EuEr2S4 (Pnma): calculated and measured properties

### Density
| source | value | notes |
|---|---|---|
| r²SCAN | 6.2 g/cm³ | calculated |
| experiment | 6.18 g/cm³ | CaFe2O4 type, single crystal, X-ray |
| experiment | 6.1 g/cm³ | CaFe2O4 type, directly measured density |